First-principles data

r2SCAN+rVV10 on rescaled rev-vdW-DF2 geometries predicts that Al substituting for one Sc atom at a depth of 4.8 Å in Sc-terminated ScSi(010) (axes c < a < b) (remark: the same calculation in rev-vdW-DF2 missed its lab check on pure metals; run without spin, though it may be magnetic) has an Al_Sc defect formation energy with chemical potentials from solid Al and solid Sc of 2.69 eV. ωB97M-V//PBE0-D3(BJ) gives the gas-phase reaction Pb(NEt2)4 → PbH(NEt2)3 + EtN=CHMe (remark: not checked against measurements) a heat of reaction at 298 K (ΔH, negative if exothermic) of 53.2 kJ/mol, a G(products) − G(reactants) at 298 K and 1 bar of -9 kJ/mol, a G(products) − G(reactants) at 500 K and 1 bar of -53 kJ/mol and a G(products) − G(reactants) at 700 K and 1 bar of -97 kJ/mol. HSE06-D3(BJ) on r2SCAN+rVV10 geometries predicts that a stack of α-In2Se3-type In2S3 (fourfold side down), α-In2Se3-type In2S3 (fourfold side up) and α-In2Se3-type In2S3 (fourfold side down) (bottom to top) in AbBcA BaCcB CaAbC stacking (sites lettered from the bottom, anions in capitals) (remark: not checked against measurements) has a potential step ΔV (upper minus lower vacuum) of -1682.5 mV and a 2D polarization P<sub>z</sub> (+z upward, normal to the layers) of -14.897 pC/m. r2SCAN+rVV10//rev-vdW-DF2 predicts that the decomposition of adsorbed Mo(NH<sub>3</sub>)F<sub>3</sub> to adsorbed MoF<sub>3</sub> and NH<sub>3</sub> over the Mo/N-terminated (001) surface of β-Mo<sub>2</sub>N (remark: the same calculation in rev-vdW-DF2 missed its lab check; may include the slab's own magnetism) has an activation energy from the adsorbed reactant of 0.72 eV.